Simulation summary

* low-density amorphous InGaZnO4 (5.53 g/cm³), Zn atom (neighbours O at 1.85, 1.97 and 2.02 Å; nearest metal Zn at 2.97 Å; 4.24 Å from the defect) at an O vacancy holding one H (charge 0; as H on metal; the missing O was bonded to 1 In and 2 Ga; nearest metals Ga at 1.7 Å, In at 2.3 Å, Ga at 2.5 Å, Ga at 3.5 Å and Zn at 3.6 Å): LAK on r2SCAN geometries (remark: not checked against measurements; a learned potential made the glass; it may ionize in a larger cell; the isotropic part lacks core polarization; this form is never the stable one in HSE06) isotropic ⁶⁷Zn hyperfine coupling 112 MHz, principal ⁶⁷Zn hyperfine value (smallest in size) 103 MHz, principal ⁶⁷Zn hyperfine value (middle in size) 106 MHz, principal ⁶⁷Zn hyperfine value (largest in size) 127 MHz
* amorphous gallium zinc oxide with an atomic Ga:Zn ratio of 1:1, Zn atom (neighbours O at 1.98, 2.03, 2.07, 2.09 and 2.16 Å; nearest metal Ga at 2.92 Å; 4.75 Å from the defect) at an O vacancy holding one H (charge 0; as H on metal; the missing O was bonded to 2 Ga and 1 Zn; nearest metals Ga at 1.8 Å, Ga at 2.0 Å, Zn at 2.4 Å, Ga at 3.6 Å and Ga at 3.7 Å): LAK on r2SCAN geometries (remark: not checked against measurements; a learned potential made the glass; the isotropic part lacks core polarization; this form is never the stable one in HSE06) isotropic ⁶⁷Zn hyperfine coupling 9.8 MHz, principal ⁶⁷Zn hyperfine value (smallest in size) 8.7 MHz, principal ⁶⁷Zn hyperfine value (middle in size) 9.4 MHz, principal ⁶⁷Zn hyperfine value (largest in size) 11.2 MHz
* amorphous gallium zinc oxide with an atomic Ga:Zn ratio of 1:5, Zn atom (neighbours O at 1.96, 1.99, 2.13 and 2.22 Å; H at 1.86 Å; nearest metal Zn at 2.77 Å; 1.86 Å from the defect) at an O vacancy holding one H (charge 0; as H on metal; the missing O was bonded to 4 Zn; nearest metals Zn at 1.9 Å, Zn at 1.9 Å, Zn at 1.9 Å, Zn at 2.7 Å and Zn at 2.9 Å): r2SCAN (remark: not checked against measurements; a learned potential made the glass; it may ionize in a larger cell; the isotropic part lacks core polarization; this form is never the stable one in HSE06) isotropic ⁶⁷Zn hyperfine coupling 32.7 MHz, principal ⁶⁷Zn hyperfine value (smallest in size) 30.5 MHz, principal ⁶⁷Zn hyperfine value (middle in size) 31.4 MHz, principal ⁶⁷Zn hyperfine value (largest in size) 36.2 MHz
* amorphous multicomponent oxide with In, Ga and Zn cations in a mole ratio of 1:3:6, Zn atom (neighbours O at 1.94, 2.04, 2.06 and 2.16 Å; nearest metal Ga at 3.02 Å; 4.23 Å from the defect) at an O vacancy (charge +1; the missing O was bonded to 1 Ga and 2 Zn; nearest metals Ga at 1.6 Å, Zn at 1.7 Å, Zn at 2.6 Å, Ga at 3.0 Å and Zn at 3.7 Å): LAK on r2SCAN geometries (remark: not checked against measurements; a learned potential made the glass; the isotropic part lacks core polarization; this form is never the stable one in HSE06) isotropic ⁶⁷Zn hyperfine coupling 2.4 MHz, principal ⁶⁷Zn hyperfine value (smallest in size) 1.9 MHz, principal ⁶⁷Zn hyperfine value (middle in size) 2.5 MHz, principal ⁶⁷Zn hyperfine value (largest in size) 2.9 MHz
* amorphous indium zinc oxide with an atomic In:Zn ratio of 1:3, Zn atom (neighbours O at 1.92, 1.94 and 1.96 Å; H at 1.63 Å; nearest metal Zn at 2.85 Å; 1.63 Å from the defect) at interstitial H (charge 0; as H on metal; nearest metals Zn at 1.6 Å, Zn at 1.7 Å, Zn at 2.8 Å, In at 2.9 Å and Zn at 3.4 Å): r2SCAN (remark: a learned potential made the glass; the structure isn't a minimum in HSE06; the isotropic part lacks core polarization; this form is never the stable one in HSE06) isotropic ⁶⁷Zn hyperfine coupling -64.0 MHz, principal ⁶⁷Zn hyperfine value (smallest in size) -51.0 MHz, principal ⁶⁷Zn hyperfine value (middle in size) -53.0 MHz, principal ⁶⁷Zn hyperfine value (largest in size) -86.0 MHz
* amorphous multicomponent oxide with In, Ga and Zn cations in a mole ratio of 1:2:1, Zn atom (neighbours O at 1.98, 1.99, 2.00, 2.23 and 2.34 Å; nearest metal Zn at 2.94 Å; 4.29 Å from the defect) at interstitial H (charge 0; as H on metal; nearest metals Zn at 1.7 Å, Ga at 2.3 Å, Ga at 2.6 Å, Ga at 2.9 Å and Ga at 3.0 Å): LAK on r2SCAN geometries (remark: a learned potential made the glass; the isotropic part lacks core polarization; this form is never the stable one in HSE06) isotropic ⁶⁷Zn hyperfine coupling 6.4 MHz, principal ⁶⁷Zn hyperfine value (smallest in size) 5.0 MHz, principal ⁶⁷Zn hyperfine value (middle in size) 6.0 MHz, principal ⁶⁷Zn hyperfine value (largest in size) 8.3 MHz
* amorphous multicomponent oxide with In, Ga and Zn cations in a mole ratio of 1:1:4, Zn atom (neighbours O at 1.95, 2.10, 2.15, 2.16 and 2.19 Å; nearest metal Zn at 2.67 Å; 4.4 Å from the defect) at interstitial H (charge 0; as H on metal; nearest metals Zn at 1.7 Å, Zn at 1.7 Å, Zn at 3.3 Å, Ga at 3.4 Å and In at 3.5 Å): LAK on r2SCAN geometries (remark: a learned potential made the glass; the structure isn't a minimum in HSE06; the isotropic part lacks core polarization; this form is never the stable one in HSE06) isotropic ⁶⁷Zn hyperfine coupling -12.6 MHz, principal ⁶⁷Zn hyperfine value (smallest in size) -11.5 MHz, principal ⁶⁷Zn hyperfine value (middle in size) -11.9 MHz, principal ⁶⁷Zn hyperfine value (largest in size) -14.5 MHz
* amorphous gallium zinc oxide with an atomic Ga:Zn ratio of 1:2, Zn atom (neighbours O at 1.88, 1.96 and 1.98 Å; nearest metal Zn at 2.74 Å; 2.07 Å from the defect) at an O vacancy (charge +1; the missing O was bonded to 1 Ga and 2 Zn; nearest metals Ga at 1.8 Å, Zn at 2.1 Å, Zn at 2.3 Å, Zn at 3.2 Å and Ga at 3.4 Å): r2SCAN (remark: not checked against measurements; a learned potential made the glass; it may ionize in a larger cell; the isotropic part lacks core polarization; this form is never the stable one in HSE06) isotropic ⁶⁷Zn hyperfine coupling 92.0 MHz, principal ⁶⁷Zn hyperfine value (smallest in size) 87.0 MHz, principal ⁶⁷Zn hyperfine value (middle in size) 88.0 MHz, principal ⁶⁷Zn hyperfine value (largest in size) 101 MHz
* amorphous multicomponent oxide with In, Ga and Zn cations in a mole ratio of 1:1:2, Zn atom (neighbours O at 1.90, 1.92, 2.00 and 2.06 Å; nearest metal Zn at 2.76 Å; 4.83 Å from the defect) at an O vacancy (charge +1; the missing O was bonded to 1 In, 1 Ga and 2 Zn; nearest metals In at 1.8 Å, Zn at 2.4 Å, Zn at 2.4 Å, Ga at 2.7 Å and Zn at 3.4 Å): HSE06 on r2SCAN geometries (remark: not checked against measurements; a learned potential made the glass; the isotropic part lacks core polarization; this form is never the stable one in HSE06) isotropic ⁶⁷Zn hyperfine coupling 6.4 MHz, principal ⁶⁷Zn hyperfine value (smallest in size) 5.9 MHz, principal ⁶⁷Zn hyperfine value (middle in size) 6.0 MHz, principal ⁶⁷Zn hyperfine value (largest in size) 7.3 MHz
* amorphous indium zinc oxide with an atomic In:Zn ratio of 1:2, Zn atom (neighbours O at 1.88, 1.90 and 1.97 Å; H at 1.66 Å; nearest metal Zn at 2.77 Å; 1.66 Å from the defect) at interstitial H (charge 0; as H on metal; nearest metals Zn at 1.7 Å, In at 2.2 Å, Zn at 2.3 Å, Zn at 2.7 Å and In at 3.2 Å): HSE06 on r2SCAN geometries (remark: a learned potential made the glass; the structure isn't a minimum in HSE06; the isotropic part lacks core polarization; this form is never the stable one in HSE06) isotropic ⁶⁷Zn hyperfine coupling -58.8 MHz, principal ⁶⁷Zn hyperfine value (smallest in size) -32.2 MHz, principal ⁶⁷Zn hyperfine value (middle in size) -65.6 MHz, principal ⁶⁷Zn hyperfine value (largest in size) -78.7 MHz